Relaxed structures from a DFT study of Cu on Nb's site at the 1/2⟨111⟩ screw dislocation in Nb (Im-3m)

They can include metastable forms and reference structures, such as a clean host or a free molecule. Learned potentials proposed many of the starting structures, and made any amorphous part.

The defect in the dipole's cell (CuNb404), relaxed in PBEsol with the first 222 atoms held:
405
Lattice="20.0833 -20.8592 1.4861 20.0833 20.8592 -1.4861 0 0 8.5031" pbc="T T T"
Nb 20.99 17.399 -1.175
Nb 11.526 10.426 -0.655
Nb 15.645 8.146 -0.403
Nb 15.648 12.7 -0.422
Nb 23.69 12.772 -0.394
Nb 19.711 10.424 -0.332
Nb 19.703 15.042 -0.294
Nb 15.62 3.591 -0.241
Nb 6.013 5.881 -0.106
Nb 19.572 19.676 -0.13
Nb 15.473 -1.025 0.122
Nb 10.142 3.651 0.221
Nb 10.147 8.156 0.206
Nb 4.822 -1.022 0.353
Nb 26.31 12.783 0.428
Nb 14.277 5.873 0.534
Nb 14.278 10.423 0.451
Nb 11.457 -8.085 0.644
Nb 11.462 -3.385 0.558
Nb 18.362 8.129 0.621
Nb 18.365 12.718 0.604
Nb 22.359 15.099 0.624
Nb 8.775 1.329 0.714
Nb 4.669 3.598 0.686
Nb 18.322 17.317 0.713
Nb 7.535 -5.726 0.917
Nb 14.212 1.311 0.86
Nb 8.76 5.883 1.038
Nb 18.024 -5.757 1.225
Nb 3.562 -3.392 1.203
Nb 7.447 -1.036 1.178
Nb 18.022 -15.104 1.255
Nb 22.016 -12.722 1.275
Nb 18.009 -10.43 1.293
Nb 14.088 -3.372 1.294
Nb 12.903 8.155 1.34
Nb 26.103 -10.428 1.428
Nb 14.072 -8.076 1.438
Nb 3.401 1.272 1.47
Nb 12.898 3.611 1.486
Nb 17.011 10.423 1.508
Nb 24.991 15.132 1.475
Nb 17.003 5.857 1.586
Nb 21.047 12.747 1.558
Nb 17.01 14.989 1.551
Nb 10.148 -5.739 1.67
Nb 10.145 -1.034 1.655
Nb 20.99 17.399 1.659
Nb 7.389 3.617 1.793
Nb 20.809 -19.681 2.008
Nb 6.207 -3.37 2.03
Nb 16.736 -3.391 2.119
Nb 12.847 -1.041 2.131
Nb 20.678 -15.047 2.173
Nb 20.67 -10.429 2.211
Nb 11.53 5.879 2.225
Nb 11.526 10.426 2.18
Nb 16.691 -12.777 2.273
Nb 24.733 -12.705 2.3
Nb 16.692 -8.084 2.259
Nb 2.158 -1.094 2.29
Nb 12.761 -5.727 2.421
Nb 6.077 1.315 2.434
Nb 15.645 8.146 2.431
Nb 15.648 12.7 2.413
Nb 23.69 12.772 2.44
Nb 28.855 -10.43 2.534
Nb 19.711 10.424 2.502
Nb 19.703 15.042 2.541
Nb 11.511 1.324 2.578
Nb 15.62 3.591 2.593
Nb 8.84 -8.084 2.707
Nb 6.013 5.881 2.729
Nb 19.572 19.676 2.705
Nb 8.831 -3.384 2.768
Nb 15.473 -1.025 2.956
Nb 10.147 8.156 3.04
Nb 19.392 -17.403 3.054
Nb 19.336 -8.107 3.14
Nb 10.142 3.651 3.055
Nb 23.371 -14.994 3.162
Nb 19.334 -12.752 3.156
Nb 23.37 -10.428 3.205
Nb 15.388 -5.726 3.211
Nb 4.822 -1.022 3.187
Nb 15.38 -10.431 3.275
Nb 14.278 10.423 3.285
Nb 26.31 12.783 3.262
Nb 27.473 -12.699 3.39
Nb 11.462 -3.385 3.392
Nb 14.277 5.873 3.369
Nb 18.365 12.718 3.439
Nb 11.457 -8.085 3.478
Nb 8.775 1.329 3.548
Nb 4.669 3.598 3.52
Nb 18.362 8.129 3.456
Nb 22.359 15.099 3.459
Nb 18.322 17.317 3.547
Nb 14.212 1.311 3.694
Nb 7.535 -5.726 3.752
Nb 8.76 5.883 3.872
Nb 22.059 -17.322 4
Nb 3.562 -3.392 4.038
Nb 7.447 -1.036 4.012
Nb 18.022 -15.104 4.089
Nb 22.016 -12.722 4.109
Nb 18.009 -10.43 4.128
Nb 18.024 -5.757 4.059
Nb 14.088 -3.372 4.128
Nb 12.903 8.155 4.175
Nb 26.103 -10.428 4.262
Nb 14.072 -8.076 4.272
Nb 3.401 1.272 4.305
Nb 12.898 3.611 4.321
Nb 17.011 10.423 4.342
Nb 24.991 15.132 4.309
Nb 17.003 5.857 4.421
Nb 21.047 12.747 4.392
Nb 17.01 14.989 4.386
Nb 10.148 -5.739 4.504
Nb 10.145 -1.034 4.489
Nb 20.99 17.399 4.494
Nb 7.389 3.617 4.627
Nb 20.809 -19.681 4.843
Nb 6.207 -3.37 4.864
Nb 20.678 -15.047 5.007
Nb 20.67 -10.429 5.046
Nb 16.736 -3.391 4.953
Nb 12.847 -1.041 4.966
Nb 11.526 10.426 5.014
Nb 16.691 -12.777 5.107
Nb 24.733 -12.705 5.135
Nb 16.692 -8.084 5.093
Nb 2.158 -1.094 5.124
Nb 11.53 5.879 5.059
Nb 15.648 12.7 5.247
Nb 12.761 -5.727 5.255
Nb 6.077 1.315 5.268
Nb 15.645 8.146 5.265
Nb 19.711 10.424 5.336
Nb 23.69 12.772 5.275
Nb 28.855 -10.43 5.368
Nb 11.511 1.324 5.412
Nb 15.62 3.591 5.428
Nb 19.703 15.042 5.375
Nb 8.84 -8.084 5.541
Nb 19.572 19.676 5.539
Nb 8.831 -3.384 5.602
Nb 6.013 5.881 5.563
Nb 15.473 -1.025 5.79
Nb 19.392 -17.404 5.888
Nb 10.142 3.651 5.89
Nb 10.147 8.156 5.874
Nb 23.371 -14.994 5.996
Nb 19.334 -12.752 5.99
Nb 23.37 -10.427 6.039
Nb 19.336 -8.107 5.975
Nb 15.388 -5.726 6.045
Nb 4.822 -1.022 6.022
Nb 15.38 -10.431 6.11
Nb 14.278 10.423 6.12
Nb 26.31 12.783 6.096
Nb 27.473 -12.699 6.225
Nb 11.462 -3.385 6.226
Nb 14.277 5.873 6.203
Nb 11.457 -8.085 6.313
Nb 18.362 8.129 6.29
Nb 18.365 12.718 6.273
Nb 22.359 15.099 6.293
Nb 8.775 1.329 6.382
Nb 4.669 3.598 6.355
Nb 18.322 17.317 6.382
Nb 14.212 1.311 6.529
Nb 7.535 -5.726 6.586
Nb 8.76 5.883 6.706
Nb 22.059 -17.322 6.834
Nb 7.447 -1.036 6.847
Nb 18.022 -15.104 6.923
Nb 22.016 -12.722 6.943
Nb 18.024 -5.757 6.894
Nb 3.562 -3.392 6.872
Nb 18.009 -10.43 6.962
Nb 14.088 -3.372 6.962
Nb 12.903 8.155 7.009
Nb 26.103 -10.428 7.097
Nb 14.072 -8.075 7.106
Nb 3.401 1.272 7.139
Nb 24.991 15.132 7.143
Nb 12.898 3.611 7.155
Nb 17.011 10.423 7.177
Nb 21.047 12.747 7.226
Nb 17.01 14.989 7.22
Nb 10.148 -5.739 7.339
Nb 10.145 -1.034 7.324
Nb 17.003 5.857 7.255
Nb 7.389 3.617 7.461
Nb 20.809 -19.681 7.677
Nb 6.207 -3.37 7.699
Nb 20.678 -15.047 7.841
Nb 16.736 -3.391 7.787
Nb 12.847 -1.041 7.8
Nb 16.691 -12.777 7.942
Nb 20.67 -10.429 7.88
Nb 16.692 -8.084 7.927
Nb 11.53 5.879 7.894
Nb 24.733 -12.705 7.969
Nb 2.158 -1.094 7.958
Nb 12.761 -5.727 8.089
Nb 6.077 1.315 8.103
Nb 28.855 -10.43 8.202
Nb 11.511 1.324 8.247
Nb 8.84 -8.084 8.375
Nb 8.831 -3.384 8.437
Nb 19.392 -17.403 8.723
Nb 23.371 -14.994 8.831
Nb 19.334 -12.752 8.824
Nb 19.336 -8.107 8.809
Nb 15.38 -10.431 8.944
Nb 23.37 -10.427 8.874
Nb 15.388 -5.726 8.88
Nb 27.473 -12.699 9.059
Nb 22.059 -17.322 9.669
Nb 27.62 10.422 -0.592
Nb 23.689 8.084 -0.385
Nb 19.695 5.809 -0.263
Nb 23.639 3.391 -0.242
Nb 34.159 3.357 -0.165
Nb 19.566 1.174 -0.064
Nb 30.161 1.016 0.097
Nb 30.199 5.684 0.185
Nb 27.495 -3.568 0.432
Nb 36.979 -1.272 0.406
Nb 26.312 8.07 0.443
Nb 26.255 3.391 0.585
Nb 22.373 10.427 0.588
Nb 32.915 1.02 0.681
Nb 36.816 3.389 0.671
Nb 22.351 5.754 0.652
Nb 18.314 3.531 0.763
Nb 31.617 -5.887 0.853
Nb 22.25 1.089 0.851
Nb 32.822 5.697 0.948
Nb 18.139 -1.099 1.015
Nb 22.079 -3.528 1.12
Nb 26.217 -1.249 1.054
Nb 35.717 -3.603 1.192
Nb 31.61 -1.308 1.162
Nb 28.924 8.057 1.229
Nb 22.025 -8.129 1.263
Nb 28.869 3.318 1.278
Nb 12.905 12.696 1.323
Nb 14.063 -12.799 1.445
Nb 26.107 -5.851 1.356
Nb 25.004 10.425 1.438
Nb 35.553 1.021 1.517
Nb 24.981 5.738 1.511
Nb 21.044 8.104 1.572
Nb 10.149 -10.441 1.677
Nb 30.228 -8.16 1.677
Nb 30.259 -3.663 1.677
Nb 20.984 3.452 1.7
Nb 24.902 1.046 1.754
Nb 16.893 1.266 1.822
Nb 20.818 -1.183 1.943
Nb 31.512 3.349 1.902
Nb 34.367 -5.885 1.987
Nb 31.533 8.059 1.996
Nb 20.691 -5.812 2.145
Nb 24.773 -3.569 2.145
Nb 27.62 10.422 2.243
Nb 24.74 -8.14 2.288
Nb 28.937 -1.414 2.289
Nb 34.313 -1.321 2.274
Nb 27.606 5.686 2.28
Nb 38.223 1.091 2.42
Nb 12.761 -10.441 2.468
Nb 28.849 -5.879 2.506
Nb 27.566 0.99 2.504
Nb 23.691 8.077 2.456
Nb 23.65 3.387 2.594
Nb 19.697 5.808 2.572
Nb 34.169 3.359 2.668
Nb 19.573 1.173 2.764
Nb 33.002 -3.627 2.925
Nb 23.516 -1.253 2.885
Nb 30.259 1.006 2.934
Nb 19.403 -3.46 3.008
Nb 30.218 5.71 3.028
Nb 23.388 -5.846 3.138
Nb 15.381 -15.143 3.232
Nb 36.987 -1.274 3.239
Nb 27.487 -3.603 3.271
Nb 26.314 8.07 3.279
Nb 27.476 -8.154 3.379
Nb 26.294 3.341 3.415
Nb 22.373 10.428 3.421
Nb 32.932 1.019 3.51
Nb 36.821 3.391 3.505
Nb 22.354 5.751 3.49
Nb 18.314 3.531 3.596
Nb 31.621 -5.894 3.692
Nb 22.24 1.086 3.695
Nb 18.14 -1.097 3.848
Nb 32.83 5.702 3.782
Nb 26.202 -1.272 3.896
Nb 35.716 -3.605 4.028
Nb 22.083 -3.522 3.955
Nb 31.643 -1.35 4.008
Nb 22.023 -8.129 4.098
Nb 28.899 3.331 4.115
Nb 28.921 8.058 4.063
Nb 26.112 -5.853 4.194
Nb 12.905 12.695 4.16
Nb 14.064 -12.798 4.278
Nb 35.565 1.021 4.346
Nb 24.994 5.726 4.333
Nb 25.005 10.426 4.274
Nb 21.044 8.104 4.408
Nb 10.149 -10.443 4.511
Nb 30.231 -8.162 4.514
Nb 30.249 -3.647 4.52
Nb 20.985 3.455 4.532
Nb 24.933 1.036 4.597
Nb 16.89 1.266 4.655
Nb 31.541 3.373 4.74
Nb 34.371 -5.893 4.823
Nb 20.815 -1.188 4.774
Nb 31.534 8.065 4.832
Nb 20.692 -5.808 4.98
Nb 24.776 -3.566 4.972
Nb 24.741 -8.138 5.127
Nb 28.904 -1.335 5.098
Nb 34.314 -1.326 5.113
Nb 27.617 5.692 5.13
Nb 27.622 10.42 5.075
Nb 12.763 -10.438 5.301
Nb 28.852 -5.875 5.341
Nb 38.222 1.091 5.258
Nb 23.691 8.079 5.289
Nb 23.647 3.382 5.424
Nb 19.697 5.807 5.406
Nb 27.589 1.032 5.498
Nb 34.171 3.364 5.502
Nb 19.573 1.175 5.598
Nb 23.516 -1.241 5.737
Nb 30.344 1.016 5.743
Nb 32.999 -3.629 5.764
Nb 19.4 -3.459 5.841
Nb 30.22 5.715 5.856
Nb 23.394 -5.841 5.973
Nb 15.384 -15.139 6.068
Nb 27.492 -3.565 6.109
Nb 36.979 -1.276 6.076
Nb 26.31 8.065 6.111
Nb 27.478 -8.148 6.215
Nb 26.271 3.364 6.254
Nb 36.818 3.392 6.342
Nb 22.355 5.754 6.322
Nb 22.375 10.425 6.255
Nb 32.949 1.019 6.351
Nb 18.314 3.532 6.431
Nb 31.616 -5.883 6.521
Nb 22.222 1.091 6.516
Nb 32.828 5.706 6.621
Nb 26.198 -1.233 6.733
Nb 18.141 -1.096 6.684
Nb 22.086 -3.525 6.79
Nb 22.026 -8.126 6.931
Nb 35.716 -3.607 6.863
Nb 31.591 -1.345 6.857
Nb 28.923 8.063 6.898
Nb 26.113 -5.841 7.029
Nb 28.889 3.311 6.958
Nb 12.907 12.693 6.993
Nb 14.065 -12.796 7.115
Nb 25.006 10.428 7.107
Nb 35.557 1.021 7.185
Nb 24.995 5.714 7.178
Nb 21.044 8.104 7.241
Nb 10.152 -10.44 7.347
Nb 30.23 -8.157 7.348
Nb 30.24 -3.633 7.348
Nb 24.866 1.049 7.422
Nb 20.981 3.456 7.37
Nb 16.891 1.266 7.488
Nb 20.812 -1.186 7.609
Nb 31.518 3.351 7.577
Nb 34.365 -5.887 7.656
Nb 31.531 8.061 7.67
Nb 20.692 -5.808 7.814
Nb 24.788 -3.532 7.816
Nb 28.843 -1.25 7.935
Nb 34.302 -1.322 7.949
Nb 24.741 -8.136 7.959
Nb 27.601 5.704 7.96
Nb 12.763 -10.439 8.136
Nb 38.224 1.091 8.091
Nb 28.85 -5.865 8.173
Cu 27.402 1.119 8.255
Nb 32.994 -3.618 8.593
Nb 23.499 -1.242 8.56
Nb 19.399 -3.46 8.676
Nb 23.39 -5.842 8.803
Nb 15.383 -15.139 8.903
Nb 27.476 -8.151 9.046

The defect in the dipole's cell (CuNb404), relaxed in PBEsol with the first 222 atoms held:
405
Lattice="20.0833 -20.8592 1.4861 20.0833 20.8592 -1.4861 0 0 8.5031" pbc="T T T"
Nb 20.99 17.399 -1.175
Nb 27.617 10.427 -0.593
Nb 15.645 8.146 -0.403
Nb 23.69 12.772 -0.394
Nb 19.699 5.807 -0.261
Nb 19.711 10.424 -0.332
Nb 19.703 15.042 -0.294
Nb 15.62 3.591 -0.241
Nb 6.013 5.881 -0.106
Nb 15.473 -1.025 0.122
Nb 10.142 3.651 0.221
Nb 10.147 8.156 0.206
Nb 4.822 -1.022 0.353
Nb 26.31 12.783 0.428
Nb 14.277 5.873 0.534
Nb 11.457 -8.085 0.644
Nb 11.462 -3.385 0.558
Nb 18.362 8.129 0.621
Nb 22.372 10.425 0.586
Nb 18.365 12.718 0.604
Nb 22.359 15.099 0.624
Nb 8.775 1.329 0.714
Nb 4.669 3.598 0.686
Nb 18.316 3.533 0.764
Nb 7.535 -5.726 0.917
Nb 14.212 1.311 0.86
Nb 8.76 5.883 1.038
Nb 18.024 -5.757 1.225
Nb 3.562 -3.392 1.203
Nb 7.447 -1.036 1.178
Nb 18.022 -15.104 1.255
Nb 22.016 -12.722 1.275
Nb 18.009 -10.43 1.293
Nb 14.088 -3.372 1.294
Nb 12.903 8.155 1.34
Nb 14.072 -8.076 1.438
Nb 25.001 10.426 1.438
Nb 3.401 1.272 1.47
Nb 12.898 3.611 1.486
Nb 17.011 10.423 1.508
Nb 24.991 15.132 1.475
Nb 17.003 5.857 1.586
Nb 21.045 8.102 1.573
Nb 21.047 12.747 1.558
Nb 10.149 -10.432 1.682
Nb 10.148 -5.739 1.67
Nb 10.145 -1.034 1.655
Nb 20.99 17.399 1.659
Nb 16.892 1.268 1.823
Nb 7.389 3.617 1.793
Nb 20.809 -19.681 2.008
Nb 6.207 -3.37 2.03
Nb 16.736 -3.391 2.119
Nb 12.847 -1.041 2.131
Nb 20.678 -15.047 2.173
Nb 20.67 -10.429 2.211
Nb 11.53 5.879 2.225
Nb 27.617 10.427 2.242
Nb 16.691 -12.777 2.273
Nb 24.733 -12.705 2.3
Nb 16.692 -8.084 2.259
Nb 2.158 -1.094 2.29
Nb 12.761 -5.727 2.421
Nb 6.077 1.315 2.434
Nb 15.645 8.146 2.431
Nb 23.69 12.772 2.44
Nb 12.764 -10.432 2.472
Nb 19.711 10.424 2.502
Nb 19.703 15.042 2.541
Nb 11.511 1.324 2.578
Nb 15.62 3.591 2.593
Nb 19.699 5.807 2.573
Nb 8.84 -8.084 2.707
Nb 6.013 5.881 2.729
Nb 8.831 -3.384 2.768
Nb 15.473 -1.025 2.956
Nb 10.147 8.156 3.04
Nb 19.392 -17.403 3.054
Nb 19.336 -8.107 3.14
Nb 10.142 3.651 3.055
Nb 23.371 -14.994 3.162
Nb 19.334 -12.752 3.156
Nb 15.388 -5.726 3.211
Nb 4.822 -1.022 3.187
Nb 15.38 -10.431 3.275
Nb 26.31 12.783 3.262
Nb 27.473 -12.699 3.39
Nb 11.462 -3.385 3.392
Nb 14.277 5.873 3.369
Nb 22.372 10.425 3.42
Nb 18.365 12.718 3.439
Nb 11.457 -8.085 3.478
Nb 8.775 1.329 3.548
Nb 4.669 3.598 3.52
Nb 18.362 8.129 3.456
Nb 22.359 15.099 3.459
Nb 18.316 3.533 3.599
Nb 14.212 1.311 3.694
Nb 7.535 -5.726 3.752
Nb 8.76 5.883 3.872
Nb 22.059 -17.322 4
Nb 3.562 -3.392 4.038
Nb 7.447 -1.036 4.012
Nb 18.022 -15.104 4.089
Nb 22.016 -12.722 4.109
Nb 18.009 -10.43 4.128
Nb 18.024 -5.757 4.059
Nb 14.088 -3.372 4.128
Nb 12.903 8.155 4.175
Nb 14.072 -8.076 4.272
Nb 3.401 1.272 4.305
Nb 12.898 3.611 4.321
Nb 17.011 10.423 4.342
Nb 25.001 10.426 4.272
Nb 24.991 15.132 4.309
Nb 17.003 5.857 4.421
Nb 21.044 8.102 4.407
Nb 21.047 12.747 4.392
Nb 10.149 -10.432 4.517
Nb 10.148 -5.739 4.504
Nb 10.145 -1.034 4.489
Nb 20.99 17.399 4.494
Nb 7.389 3.617 4.627
Nb 16.892 1.268 4.657
Nb 20.809 -19.681 4.843
Nb 6.207 -3.37 4.864
Nb 20.678 -15.047 5.007
Nb 20.67 -10.429 5.046
Nb 16.736 -3.391 4.953
Nb 12.847 -1.041 4.966
Nb 16.691 -12.777 5.107
Nb 24.733 -12.705 5.135
Nb 16.692 -8.084 5.093
Nb 2.158 -1.094 5.124
Nb 11.53 5.879 5.059
Nb 27.617 10.427 5.076
Nb 12.764 -10.432 5.306
Nb 12.761 -5.727 5.255
Nb 6.077 1.315 5.268
Nb 15.645 8.146 5.265
Nb 19.711 10.424 5.336
Nb 23.69 12.772 5.275
Nb 11.511 1.324 5.412
Nb 15.62 3.591 5.428
Nb 19.699 5.807 5.407
Nb 19.703 15.042 5.375
Nb 8.84 -8.084 5.541
Nb 8.831 -3.384 5.602
Nb 6.013 5.881 5.563
Nb 15.473 -1.025 5.79
Nb 19.392 -17.404 5.888
Nb 10.142 3.651 5.89
Nb 10.147 8.156 5.874
Nb 23.371 -14.994 5.996
Nb 19.334 -12.752 5.99
Nb 19.336 -8.107 5.975
Nb 15.388 -5.726 6.045
Nb 4.822 -1.022 6.022
Nb 15.38 -10.431 6.11
Nb 26.31 12.783 6.096
Nb 27.473 -12.699 6.225
Nb 11.462 -3.385 6.226
Nb 14.277 5.873 6.203
Nb 11.457 -8.085 6.313
Nb 18.362 8.129 6.29
Nb 22.372 10.425 6.254
Nb 18.365 12.718 6.273
Nb 22.359 15.099 6.293
Nb 8.775 1.329 6.382
Nb 18.316 3.533 6.433
Nb 4.669 3.598 6.355
Nb 14.212 1.311 6.529
Nb 7.535 -5.726 6.586
Nb 8.76 5.883 6.706
Nb 22.059 -17.322 6.834
Nb 7.447 -1.036 6.847
Nb 18.022 -15.104 6.923
Nb 22.016 -12.722 6.943
Nb 18.024 -5.757 6.894
Nb 3.562 -3.392 6.872
Nb 18.009 -10.43 6.962
Nb 14.088 -3.372 6.962
Nb 12.903 8.155 7.009
Nb 14.072 -8.075 7.106
Nb 3.401 1.272 7.139
Nb 25.001 10.426 7.107
Nb 24.991 15.132 7.143
Nb 12.898 3.611 7.155
Nb 21.045 8.102 7.242
Nb 17.011 10.423 7.177
Nb 21.047 12.747 7.226
Nb 10.148 -5.739 7.339
Nb 10.145 -1.034 7.324
Nb 17.003 5.857 7.255
Nb 10.149 -10.432 7.351
Nb 16.892 1.268 7.491
Nb 7.389 3.617 7.461
Nb 20.809 -19.681 7.677
Nb 6.207 -3.37 7.699
Nb 20.678 -15.047 7.841
Nb 16.736 -3.391 7.787
Nb 12.847 -1.041 7.8
Nb 16.691 -12.777 7.942
Nb 20.67 -10.429 7.88
Nb 16.692 -8.084 7.927
Nb 11.53 5.879 7.894
Nb 24.733 -12.705 7.969
Nb 2.158 -1.094 7.958
Nb 12.764 -10.432 8.14
Nb 12.761 -5.727 8.089
Nb 6.077 1.315 8.103
Nb 11.511 1.324 8.247
Nb 8.84 -8.084 8.375
Nb 8.831 -3.384 8.437
Nb 19.392 -17.403 8.723
Nb 23.371 -14.994 8.831
Nb 19.334 -12.752 8.824
Nb 19.336 -8.107 8.809
Nb 15.38 -10.431 8.944
Nb 15.388 -5.726 8.88
Nb 27.473 -12.699 9.059
Nb 22.059 -17.322 9.669
Nb 11.527 10.423 -0.649
Nb 23.688 8.082 -0.383
Nb 15.651 12.704 -0.418
Nb 34.159 3.348 -0.158
Nb 19.577 1.173 -0.073
Nb 19.567 19.678 -0.125
Nb 30.176 0.961 0.204
Nb 30.235 5.716 0.201
Nb 27.522 -3.601 0.415
Nb 36.969 -1.271 0.415
Nb 26.311 8.072 0.437
Nb 14.279 10.426 0.453
Nb 26.287 3.382 0.561
Nb 22.357 5.754 0.647
Nb 32.882 1.024 0.704
Nb 36.812 3.38 0.675
Nb 18.318 17.322 0.716
Nb 22.261 1.081 0.844
Nb 31.63 -5.898 0.857
Nb 26.221 -1.31 0.999
Nb 18.147 -1.095 1.013
Nb 32.844 5.71 0.95
Nb 22.087 -3.534 1.112
Nb 35.701 -3.591 1.2
Nb 31.585 -1.351 1.188
Nb 28.926 8.074 1.23
Nb 22.021 -8.132 1.262
Nb 28.914 3.347 1.283
Nb 12.913 12.69 1.339
Nb 14.071 -12.793 1.447
Nb 26.103 -10.425 1.433
Nb 26.112 -5.883 1.369
Nb 35.544 1.013 1.529
Nb 24.992 5.725 1.491
Nb 17.006 14.996 1.556
Nb 30.235 -8.166 1.69
Nb 24.93 1.019 1.722
Nb 20.992 3.449 1.697
Nb 30.281 -3.714 1.755
Nb 20.828 -1.186 1.934
Nb 31.541 3.371 1.936
Nb 34.368 -5.884 1.996
Nb 31.542 8.072 2.001
Nb 20.691 -5.81 2.141
Nb 24.803 -3.591 2.111
Nb 28.885 -1.354 2.054
Nb 11.529 10.42 2.186
Nb 24.74 -8.142 2.293
Nb 34.292 -1.317 2.299
Nb 27.622 5.722 2.275
Nb 38.217 1.09 2.428
Nb 23.688 8.083 2.45
Nb 15.654 12.699 2.416
Nb 28.854 -10.431 2.54
Nb 28.856 -5.892 2.526
Nb 27.551 1.028 2.502
Nb 23.641 3.392 2.576
Nb 34.164 3.353 2.675
Nb 19.569 19.677 2.71
Nb 19.575 1.174 2.759
Nb 32.991 -3.624 2.948
Nb 23.507 -1.275 2.879
Nb 19.402 -3.457 3.002
Nb 30.21 1.002 3.044
Nb 30.234 5.722 3.032
Nb 23.388 -5.848 3.133
Nb 15.387 -15.145 3.235
Nb 23.371 -10.424 3.21
Nb 27.512 -3.597 3.249
Nb 36.973 -1.273 3.25
Nb 26.311 8.076 3.271
Nb 14.281 10.421 3.29
Nb 27.484 -8.152 3.392
Nb 26.284 3.382 3.383
Nb 32.912 1.02 3.534
Nb 36.817 3.384 3.51
Nb 22.353 5.757 3.482
Nb 18.315 17.32 3.554
Nb 31.63 -5.902 3.712
Nb 22.253 1.086 3.679
Nb 26.201 -1.303 3.836
Nb 18.143 -1.095 3.846
Nb 32.846 5.714 3.789
Nb 22.083 -3.536 3.945
Nb 35.7 -3.597 4.038
Nb 31.568 -1.34 4.013
Nb 22.023 -8.128 4.098
Nb 28.916 3.384 4.127
Nb 28.927 8.073 4.063
Nb 26.113 -5.866 4.194
Nb 12.91 12.695 4.167
Nb 14.071 -12.792 4.282
Nb 26.103 -10.423 4.271
Nb 24.99 5.729 4.319
Nb 35.543 1.013 4.367
Nb 17.006 14.995 4.39
Nb 30.237 -8.165 4.525
Nb 20.987 3.45 4.532
Nb 30.238 -3.637 4.573
Nb 24.903 1.029 4.556
Nb 34.37 -5.883 4.834
Nb 20.822 -1.186 4.769
Nb 31.546 3.37 4.76
Nb 31.544 8.074 4.838
Nb 20.689 -5.806 4.974
Nb 24.791 -3.567 4.966
Nb 28.854 -1.295 5.043
Nb 11.529 10.424 5.021
Nb 24.743 -8.136 5.129
Nb 34.289 -1.321 5.123
Nb 27.62 5.723 5.114
Nb 27.507 1.105 5.318
Nb 38.216 1.089 5.263
Nb 23.69 8.079 5.286
Nb 15.65 12.702 5.25
Nb 28.855 -10.426 5.377
Nb 28.862 -5.865 5.359
Nb 23.64 3.391 5.412
Nb 34.164 3.354 5.513
Nb 19.567 19.677 5.544
Nb 19.573 1.174 5.596
Nb 23.495 -1.263 5.704
Nb 32.96 -3.608 5.793
Nb 19.398 -3.457 5.839
Nb 30.213 1.025 5.868
Nb 30.238 5.72 5.871
Nb 23.373 -10.42 6.043
Nb 23.393 -5.847 5.966
Nb 15.389 -15.144 6.069
Nb 27.518 -3.577 6.086
Nb 36.966 -1.273 6.089
Nb 26.314 8.073 6.106
Nb 14.281 10.421 6.121
Nb 27.483 -8.141 6.228
Nb 26.287 3.382 6.237
Nb 36.811 3.382 6.345
Nb 22.355 5.753 6.316
Nb 32.901 0.992 6.364
Nb 18.316 17.321 6.388
Nb 31.632 -5.899 6.533
Nb 22.25 1.083 6.518
Nb 32.846 5.711 6.624
Nb 26.209 -1.292 6.671
Nb 18.143 -1.095 6.681
Nb 22.08 -3.534 6.779
Nb 22.022 -8.128 6.931
Nb 35.696 -3.591 6.869
Nb 31.512 -1.347 6.855
Nb 28.929 8.076 6.898
Nb 26.125 -5.841 7.04
Nb 28.918 3.365 6.973
Nb 12.91 12.694 7.007
Nb 14.072 -12.793 7.116
Nb 26.104 -10.421 7.103
Nb 35.536 1.013 7.202
Nb 24.993 5.723 7.155
Nb 17.008 14.997 7.224
Nb 30.236 -8.159 7.36
Nb 30.229 -3.626 7.421
Nb 24.933 1.03 7.398
Nb 20.988 3.449 7.368
Nb 20.824 -1.188 7.609
Nb 31.534 3.344 7.608
Nb 34.37 -5.88 7.663
Nb 31.542 8.074 7.67
Nb 20.689 -5.808 7.809
Nb 24.79 -3.581 7.791
Cu 28.803 -1.369 7.799
Nb 24.74 -8.14 7.957
Nb 34.262 -1.315 7.955
Nb 27.625 5.724 7.95
Nb 38.215 1.088 8.096
Nb 28.854 -10.429 8.209
Nb 28.87 -5.866 8.186
Nb 27.562 1.008 8.153
Nb 23.647 3.386 8.245
Nb 23.533 -1.275 8.536
Nb 32.975 -3.613 8.605
Nb 19.402 -3.459 8.673
Nb 23.389 -5.854 8.802
Nb 15.386 -15.146 8.904
Nb 23.371 -10.424 8.878
Nb 27.479 -8.153 9.056
